Calculated properties

Task: estimate the r2SCAN+rVV10//rev-vdW-DF2 result for cyclo[CCCH2CHCCHCH2CH]* + O* → cyclo[CCCHCH2CHCCHCH]* + OH* on Pt(111) (remark: the same calculation in rev-vdW-DF2 missed its lab check).
Answer: activation energy Ea (reference: reactants adsorbed separately) 1.65 eV

Q: What does HISS give for a tellurium dopant on an oxygen site in c-In2O3 (net spin 1 μB at charge +3 and 0 μB at charge +2, in a metastable form at charge +2) (remark: it has rearranged away from the named sites; one charge is never the lowest (negative U); the host also self-traps holes; such values missed their lab check)?
A: The vertical emission energy for recombination of a valence band hole with the defect in charge state +2 is 0.90 eV and the vertical absorption energy for exciting a valence band electron to the defect at charge +3 is 3.33 eV.

Task: estimate the RPBE//r2SCAN+rVV10 result for the reaction Zn(CH3)* + F* + CH4(g) → Zn(CH3)2* + HF(g) at a top Zn atom (originally bonded to 5 F) on ZnF2(101) (1.32 nm² cell) (remark: not checked against measurements; a state may be metastable).
Answer: ligand uptake energy (negative = exothermic) 2.02 eV

Task: estimate the HISS result for O interstitial in amorphous In-Ga-O (In:Ga = 1:5) (at a site where it rests at charge 0 as a peroxide ion, with O bonded to Ga at 1.87 Å, Ga at 2.12 Å, and O bonded to Ga at 1.89 Å) (remark: a learned potential made the glass; not checked against measurements, and a related check on crystals missed; a single hole may be bound too weakly; one site in one model; includes a lasting rearrangement of the glass).
Answer: effective correlation energy U -0.70 eV

Q: What does r2SCAN meta-GGA give for a scandium–vacancy defect pair (Sc_Ga–V_N) in wurtzite GaN (in its lowest form at each charge) (remark: not checked against measurements)?
A: The minimum principal component of the elastic dipole tensor for q = 0 (positive = expansive) is -1.4 eV, the intermediate eigenvalue of the elastic dipole tensor in charge state 0 (positive for lattice expansion) is 2.4 eV and the largest principal value of the elastic dipole tensor in charge state 0 (positive for lattice expansion) is 7.5 eV.

Q: What does HSE06 hybrid DFT give for O on N's site with added H near the interface of Si3N4 on the polar faces of GaN (1.4 Å into the GaN from interface 1, the Ga face, (0001), of GaN against Si3N4) (remark: one site in one model; its depth differs with its charge; not checked against measurements)?
A: The binding energy with respect to free atomic hydrogen (positive if favorable) for a Fermi level at the GaN valence band edge is 4.43 eV and the E_bind(H) (isolated-atom reference, exothermic positive, EF at midgap of GaN) is 2.83 eV.

Task: estimate the LAK on r2SCAN geometries result for Ge:S (Fd-3m, 3.12 at.% substitutional, N_S = 1.4×10²¹ cm⁻³) (periodic array of neutral dopants, at the undoped r2SCAN lattice, no spin-orbit coupling, conduction band edge taken at L) (remark: not checked against measurements; its carriers are neither clearly free nor bound).
Answer: host-core-aligned shift of the valence band maximum (VBM) with doping -0.207 eV, retained spectral weight at the valence band maximum (VBM) 91 % and proportion of the VBM wavefunction residing on S 3.0 %

Task: estimate the r2SCAN+rVV10 result for polar o-phase (Pca21) Hf0.5Zr0.5O2(001) with RuAl(110) top and bottom contacts shorted together (8 cation planes thick, ordered alloy, CsCl-type RuAl strained to fit the film, abrupt single-domain model, polarization counted from cubic fluorite, with 1 O removed for each outermost cation at its top interface, polarized toward the top interface, at the interface that the polarization points away from) (remark: not checked against measurements).
Answer: interfacial Zr–Al contact density (Zr in the film, Al in the electrode) 3.8 per nm², minimum d(Zr–Al) across the interface (film Zr, electrode Al) 2.92 Å, average length of interfacial contacts between Zr atoms of the film and Al atoms of the electrode 3.15 Å, interfacial Hf–Al contact density (Hf in the film, Al in the electrode) 5.0 per nm², minimum d(Hf–Al) across the interface (film Hf, electrode Al) 3.06 Å and average length of interfacial contacts between Hf atoms of the film and Al atoms of the electrode 3.22 Å

Q: What does LAK ΔSCF on r2SCAN geometries give for a Zn atom (neighbours O at 1.89, 2.04 and 2.06 Å; H at 1.66 Å; nearest metal Zn at 2.68 Å; 1.66 Å from the defect) at an O vacancy holding one H (charge +1; as H on metal; the missing O was bonded to 4 Zn; nearest metals Zn at 2.0 Å, Zn at 2.0 Å, Zn at 2.9 Å, Zn at 2.9 Å and Zn at 3.3 Å) in non-crystalline In–Ga–Zn oxide with [In]:[Ga]:[Zn] = 1:3:6 (remark: not checked against measurements; a learned potential made the glass; without the cell's charged background, about 0.2 eV higher per unit of positive charge)?
A: The XPS chemical shift ΔEb of the Zn 2p level relative to its mean in the defect-free film is 0.68 eV.

Task: estimate the B3LYP-D4/C-PCM with no outer waters result for the [Bi(NH3)3(H2O)5]3+ cation in aqueous media (distorted dodecahedral, singlet).
Answer: minimum Bi–NH3 distance 2.422 Å, longest bond length from Bi to ammonia 2.438 Å, min. Bi–water bond length 2.627 Å and longest Bi–O(H2O) bond 2.852 Å

Task: estimate the rev-vdW-DF2 result for the sublimation Al2(C6H14NO)2(tBu)4(s) → Al2(C6H14NO)2(tBu)4(g) (C6H14NO has SMILES CC(C)(C)NCC[O-]) (molecular crystal, space group P21/c, 2 formula units per primitive cell, hypothetical packing copied from the Ga analogue) (remark: this method missed its lab check on differences between like compounds; this functional's sublimation energies depend on the pseudopotentials).
Answer: vibrationless sublimation energy Δ_subE at 0 K 166.3 kJ mol⁻¹, approximate solid-to-gas enthalpy change at 298 K (static energy change − 2RT) 161.3 kJ mol⁻¹, intermolecular cohesive energy (molecules fixed in their crystal conformation) 174.8 kJ mol⁻¹ and single-molecule energy change on optimisation in vacuo from the solid-state geometry -8.6 kJ mol⁻¹

Q: What does HISS give for a Ge dangling bond (backed by two Si and one Ge) near the interface of SiO2 on relaxed Si0.25Ge0.75(001) (0.9 Å into the Si0.25Ge0.75 from interface 1, total charge 0, reaction: Ge-H + H2O → Ge-OH + H2) (remark: one path at one site in one model; not checked against measurements)?
A: The ΔETS relative to a lone neutral passivated DB and H2O gas is 2.06 eV.